Simulation summary

orthorhombic FrHO (space group Cmc2_1) by PET-MAD-S 1.6 (machine-learned potential) (remark: doubtful: it relaxed to a cell whose proportions differ from the given one's by over 8%) => atomic volume 19.7 Å³/atom
rhombohedral H3SBr (space group R3m) by LDA (remark: doubtful: it relaxed to a cell whose proportions differ from the given one's by over 8%) => atomic volume 13.7 Å³/atom
rhombohedral AlCu4Ag2 (space group R3m) by EAM (force field) => atomic volume 14.4 Å³/atom
orthorhombic Al4InAsSb4 (space group Imm2) by PBEsol => atomic volume 29.0 Å³/atom